Computed values

According to PBE+D3, In3GaSe2S2 in P3m1, no. 156 (+3% (0001) biaxial strain, out-of-plane dimension fixed) has a calculated smallest direct gap of 0.167 eV.
According to PBE, CaSnCdO3 in P4mm, no. 99 has a calculated smallest direct gap of 1.028 eV.